Simulation summary

Compound & Space group & Case & Functional & Ionization energy [eV] \\
\hline
GeP & P3̄m1 & 2D sheet, 3-layer & HSE06+D3(BJ) & 4.69 \\
CdZn3S2Te2 & P3m1 & (11-20) surface, 6.2 Å film & HSE & 6.07 \\
ZrLi₂O₃(010) & Cmmm & d_slab = 9.5 Å & r²SCAN & 6.23 \\
Sn₄GeS₄Se₆ & Cm & 2D sheet, thickness 1 layer & HISS & 6.90 \\